First-principles data

[TPSS] Ti4CrWN6 (C2/m) (remark: doubtful: it includes the strain energy of another functional's geometry): formation energy = -1.3 eV per atom